| compound | symmetry | case | method | remark | result |
|---|---|---|---|---|---|
| YMoB3 | P21/m | - | r2SCAN | - | bulk modulus B 204 GPa |
| tetragonal Nb<sub>2</sub>Si | #140 | - | r2SCAN | - | square root of the Fermi-surface average of v_F² 3.32 10⁵ m/s; a-axis plasma frequency 2.87 eV; plasma frequency along the b axis 2.87 eV; ħω_p,c 3.85 eV |
| CaPdBi2 | P4/nmm | - | r2SCAN | - | mass per unit volume 8.92 g cm⁻³; E<sub>hull</sub> (compound itself excluded from the hull) 26 meV per atom; cohesive energy (E<sub>coh</sub>) 3.29 eV atom⁻¹; Fermi-level density of states 0.47 per eV per atom |
| trigonal BaSi<sub>2</sub> | #164 | (10-11) slab | r2SCAN | - | WF 3.04 eV |
| rhombohedral Zn<sub>2</sub>TeSe | #160 | - | r2SCAN | - | clamped-ion permittivity ε<sub>∞</sub> computed with the r2SCAN functional 7.22 |
| orthorhombic HgSnS | #67 | - | r²SCAN+rVV10, for the best-conducting or the mean polarisation | above a zero of ε1 at 1.25 eV that is too damped to count | lowest plasmon resonance energy (max-conductivity or avg. polarization) 14.16 eV |
| tetragonal Zr<sub>3</sub>GeO<sub>8</sub> | #121 | - | r²SCAN+rVV10 | - | mass per unit volume 6.00 g cm⁻³; E<sub>hull</sub> (compound itself excluded from the hull) 0 meV per atom; cohesive energy (E<sub>coh</sub>) 7.04 eV atom⁻¹ |
| CaSnAs | P4/nmm | - | Eliashberg theory (on r²SCAN's linear response, with PBEsol's spin-orbit correction) | - | λ<sub>ep</sub>⟨(ħω)²⟩ in r²SCAN, including any correction for spin–orbit coupling 74 meV²; α²F-weighted log-average phonon energy from r2SCAN, including any correction for SOC 10.0 meV |
| monoclinic Sn<sub>3</sub>Se<sub>3</sub>S | #11 | (102) slab | r²SCAN+rVV10 | - | specific surface energy 0.32 J m⁻² |
| orthorhombic Zr<sub>3</sub>Co<sub>4</sub>Ge<sub>2</sub>Si<sub>2</sub> | #71 | - | PBEsol | - | mass per unit volume 7.62 g cm⁻³; E<sub>hull</sub> (compound itself excluded from the hull) -10 meV per atom; Fermi-level density of states 0.80 per eV per atom |
| rhombohedral La<sub>2</sub>Pd<sub>3</sub>Si | #166 | (01-15) slab | r2SCAN | - | WF 2.74 eV |
| monoclinic Mn<sub>3</sub>Pd<sub>7</sub> | #12 | (201) slab | r2SCAN | - | specific surface energy 1.74 J m⁻² |
| KSn | I41/acd | - | r2SCAN | - | mass per unit volume 3.42 g cm⁻³; E<sub>hull</sub> (compound itself excluded from the hull) -151 meV per atom; cohesive energy (E<sub>coh</sub>) 2.43 eV atom⁻¹ |
| orthorhombic Y<sub>3</sub>InSe<sub>6</sub> | #36 | - | r²SCAN+rVV10 | - | V/N 26.6 Å³/atom |
| CaFeO2 | P-421m | - | Boltzmann equation in r²SCAN+U | - | wave-like tunneling fraction of the lattice thermal conductivity at 300 K from the Boltzmann transport equation with r2SCAN+U 4.77 %; mean phonon Γ/ω (r2SCAN+U, 300 K) 2.5 % |
| PrGeO | R-3m | - | HSE06 | 4f levels left out | theoretical direct band gap 1.39 eV |
| tetragonal Zr<sub>5</sub>AlPb<sub>2</sub> | #140 | - | r2SCAN | the magnetic order is undecided | maximum atomic magnetic moment μ<sub>max</sub> 0.11 μ_B; J<sub>s</sub> 0.05 T; absolute spin polarisation at the Fermi level 32 %; E(lowest non-FM order) − E(FM) 1 meV per magnetic atom |
| 9R-BaMnO<sub>3</sub> | - | - | r²SCAN+U | - | shear modulus G 68 GPa; E-modulus 170 GPa |
| orthorhombic Ba<sub>11</sub>(CN<sub>2</sub>)<sub>2</sub>N<sub>6</sub> | #34 | - | HSE06 | - | theoretical direct band gap 1.60 eV |
| orthorhombic BaLaSmCuO<sub>5</sub> | #65 | - | r²SCAN+U | 4f moments left out; the magnetic order is undecided | maximum atomic magnetic moment μ<sub>max</sub> 0.63 μ_B; J<sub>s</sub> 0.09 T; E(lowest non-FM order) − E(FM) 0.0 meV per magnetic atom |
| tetragonal Ca<sub>2</sub>ZnN<sub>2</sub> | #139 | - | r2SCAN | - | Debye sound velocity 4.04 km s⁻¹; fastest elastic wave speed in any crystal direction 8.17 km s⁻¹; min. single-crystal sound speed (all directions) 2.87 km s⁻¹; acoustic impedance Z (polycrystal) 23.6 MRayl; minimum lattice thermal conductivity at 300 K (Cahill model) 1.04 W/m-K |
| orthorhombic Ca<sub>2</sub>AlPN<sub>4</sub> | #59 | - | HSE06 | - | magnetic moment per atom 0.00 μB/atom |
| orthorhombic SrCa(CO<sub>3</sub>)<sub>2</sub> | #26 | - | HSE06 | - | theoretical electronic band gap 6.79 eV |
| CuPS3 | P42/mnm | - | r²SCAN-L | - | mean σ<sub>iso</sub>(³¹P) 248 ppm; site-to-site variation in ³¹P NMR shielding 0 ppm |